(100) Ba2CdAsBi surface (space group Cmc2_1, No. 36), 4.7 Å thick film
functional: DFT (PBEsol)
ionization energy: 2.5 eV

AsSeCl (space group P3m1, No. 156), sheet, 1 ML
functional: rev-vdW-DF2
remark: doubtful
ionization energy: 5.9 eV

(100) Cd6S5Te surface (space group C2, No. 5), 6.3 Å thick film
functional: HSE06@PBE
ionization energy: 6.1 eV

Ag3AsS4 (silver thioarsenate) (space group Pmn2_1, No. 31), (100) slab, 11.6 Å thick film
functional: DFT (PBEsol)
ionization energy: 5.6 eV

MgTe (magnesium telluride) (space group Pmmn, No. 59), (010) slab, 7.0 Å thick film
functional: DFT (r2SCAN)
ionization energy: 5.8 eV

(010) SnWS3Te surface (space group Imm2, No. 44), 8.7 Å thick film
functional: MVS
ionization energy: 5.0 eV

Cd5S2Se3 (space group Imm2), (100) surface, 6.3 Å film
functional: DFT (PBEsol)
ionization energy: 5.7 eV

(11-20) Zn3Cd2S3Se2 surface (space group R3m, No. 160), 4.0 Å thick film
functional: DFT (r2SCAN)
ionization energy: 6.2 eV

Cu2O (cuprous oxide) (space group Pn-3m, No. 224), (311) slab, 3.8 Å thick film
functional: DFT (r2SCAN)
ionization energy: 5.0 eV
experimental value: Cu2O (Pn-3m): ionisation energy 5.4 eV

calcium mercury iodide Ca2HgI4 (space group R-3m, No. 166), sheet, 1 ML
functional: hybrid DFT (HSE06)
ionization energy: 6.4 eV

(100) Hg4MgSeTe4 surface (space group Imm2, No. 44), 9.1 Å thick film
functional: HISS
ionization energy: 5.7 eV

(110) ordered Cs0.8K0.2Au surface (space group P4/mmm, No. 123), 5.9 Å thick film
functional: DFT (PBEsol)
ionization energy: 3.0 eV